Computed values

Sn2GeSi11 (P1, no. 1)
functional: GFN1-xTB (tight binding)
density of states within about 0.4 eV of the Fermi level: 0.168 states/eV per atom

KAgRuCl6 (P312, no. 149), neutral point defect Ag_i, 27 atoms per supercell
functional: CAM-B3LYP
computed gap between filled and empty levels: 3.344 eV
net spin moment of the cell: 5 μB
largest spin moment on one atom: 1.540 μB

GaSnTe (R-3m, no. 166), 2D form, 2 monolayers
functional: vdW-DF3-opt1
cleavage energy: 0.27 J/m2

SrRuGe3 (P6_3/mmc, no. 194)
functional: r²SCAN+SOC
computed band gap: 0.00 eV

MgSO4 (I41/amd), (100) surface, 9.9 Å film
functional: DFT-LDA
remark: doubtful: it includes the strain energy of another functional's geometry
surface energy: 0.55 J/m2

A15 Nb3Ge (Pm-3n), Al substituting for Nb, 1 in 24
functional: GGA-PBEsol
remark: doubtful: the average over energy may be far from the value at the Fermi level itself, and can even change the other way
density of states within about 0.4 eV of the Fermi level: 0.906 states/eV per atom

MgZnSn (Cmc2_1, no. 36), point defect Li_Zn, 1 of 8 replaced
functional: AM05
remark: doubtful: it includes the strain energy of another functional's geometry
substitution energy: -0.60 eV

Ca3Pd2Ag(1 1 0) surface (P4/mmm, no. 123), 5.0-Å-thick slab
functional: HISS
remark: doubtful: it includes the strain energy of another functional's geometry
surface energy: 0.60 J/m2

Mg4In2N (I4_1/amd, no. 141), neutral point defect Vac_In, 28-atom cell, μi = μi(pure element)
functional: HSE06 hybrid DFT
remark: doubtful: it includes the strain energy of another functional's geometry
formation energy: 1.36 eV

K2S2O5(0 1 0) surface (P2_1/m, no. 11), 12.3-Å-thick slab
functional: HISS
remark: doubtful: it includes the strain energy of another functional's geometry
surface energy: 0.28 J/m2

HfVO4 (C2/m, no. 12), point defect Sc_V, 1 of 6 replaced
functional: B3LYP
computed widest gap near the Fermi level: 2.573 eV
computed gap between filled and empty levels: 2.573 eV
net spin moment of the cell: 4 μB
largest spin moment on one atom: 0.784 μB

Hf4GaGeC2 (P-6m2, no. 187)
functional: r2SCAN meta-GGA
density of states within about 0.2 eV of the Fermi level: 0.322 states/eV per atom

La2Rh3Au (R-3m, no. 166), neutral point defect Vac_Rh, 24 atoms per supercell
functional: GGA-PBEsol
density of states within about 0.4 eV of the Fermi level: 0.667 states/eV per atom

scheelite-type EuVO4(0 0 1) surface, 11.3-Å-thick slab
functional: GGA-PBEsol
largest spin moment on one atom: 6.085 μB

InAl5Sb6 (P3m1, no. 156), neutral point defect Vac_Al (site 1 of 5), 48 atoms per supercell
functional: r2SCAN meta-GGA
remark: doubtful
net spin moment of the cell: 1.008 μB

tetragonal PtS, with +1.5% equibiaxial strain applied parallel to (001)
functional: GGA-PBEsol
lattice constant a: 3.522 Å
lattice constant c: 5.996 Å
experiment: unstrained PtS (tetragonal, B17, P42/mmc): a = 3.469, c = 6.109 Å

Ca3Hf2TiIr3Ga3 (Imm2, no. 44)
functional: HSE06 hybrid DFT
volume: 17.3 Å³/atom

SrLaIr4Ge4 (P4/mmm), neutral Ge vacancy (site 1 of 2), 30-atom cell, from the pure elements
functional: PET-OMat-S (machine-learned potential)
formation energy: 2.37 eV

Sc2TeSe (R-3m), neutral Te interstitial, 28-atom cell, from the pure elements
functional: DFT-LDA
remark: doubtful: it includes the strain energy of another functional's geometry
formation energy: 2.68 eV

LiCdI3 (C2/m, no. 12), 2D form, 1-layer-thick film
functional: r²SCAN+D3(BJ)
electron affinity: 3.26 eV

Zr5AlPb2(1 0 1) surface (I4/mcm, no. 140), 12.3-Å-thick slab
functional: r²SCAN+rVV10
remark: doubtful: it includes the strain energy of another functional's geometry
surface energy: 1.80 J/m2

Po6Bi4As2Se3 (C2/m)
functional: r²SCAN+rVV10
remark: doubtful: it includes the strain energy of another functional's geometry
formation energy: -0.17 eV/atom

Ag5Cu2 (R-3m, no. 166), point defect In_Ag (site 1 of 3), 1 of 20 replaced
functional: r²SCAN+D3(BJ)
remark: doubtful
substitution energy: -0.26 eV

TaCoNi (I4mm), (100) surface, 4.7 Å film
functional: GGA-PBEsol
remark: doubtful
density of states within about 0.2 eV of the Fermi level: 1.091 states/eV per atom